Computed values

rMS-RPBEl predicts that TmMg3 (#221) (remark: doubtful: the run may have ended in a false, metastable or unconverged electronic or spin state) has an energy of formation of 0.07 eV/atom.
HSE06 gives β-tridymite silica (#194) (remark: doubtful) a hole mass (harmonic mean over directions) of 1.410 m_e.
r²SCAN gives CrCu5 (#65) a density of states within about 0.2 eV of the Fermi level of 0.398 states/eV per atom, a spin polarisation near the Fermi level of -6.47 % and a largest spin moment on one atom of 3.594 μB.
optB88-vdW gives W2Cu5Pt7Ni2 (#121) (remark: doubtful: it includes the strain energy of another functional's geometry) an energy of formation of -0.07 eV/atom.
GGA-PBEsol gives CsVBr6 (#216) a volume of 35.0 Å³/atom.
HSE06 predicts that CaLaCo4As4 (#123) has a lowest optical phonon at the zone centre (negative if imaginary) of 75.06 cm⁻¹.
vdW-DF3-opt1 predicts that SrZrSbPO8 (Cm) has a computed smallest direct gap of 3.072 eV.
r²SCAN gives NiVO4 (#13) (uniaxial strain ε = -1.5% along [010]) a lattice constant a of 4.336 Å, a lattice constant b of 5.293 Å, a lattice constant c of 4.812 Å, a density of 5.222 g/cm³, a mean distance to the nearest neighbour of 1.822 Å and a shortest distance from Ni to its first shell of neighbours of 1.892 Å.
optPBE-vdW predicts that Hf2WTiO8 (C222) has an energy of formation of -3.13 eV/atom.
HSE06 predicts that Fe7Ni (Pmmm) has an energy of formation of -0.09 eV/atom.
HSE06 predicts that Zn4P (Pm-3m) has a computed band gap of 0.00 eV.
TASK predicts that Kr (krypton) (#194) (remark: doubtful) has a hole mass (harmonic mean over directions) of 3.858 m_e.
r2SCAN+D3(BJ) gives Sn3Se4Te2 (#156) (under 3 GPa) a density of states within about 0.2 eV of the Fermi level of 0.404 states/eV per atom.
r2SCAN+D3(BJ) predicts that InGaSSe (P63mc) has a lattice constant a of 3.786 Å, a lattice constant c of 16.34 Å, a density of 4.837 g/cm³ and a mean distance to the nearest neighbour of 2.494 Å.
LDA predicts that SbNO (#24) has a volume of 19.3 Å³/atom.
rev-vdW-DF2 predicts that CdClI (#12) has a computed band gap of 2.31 eV.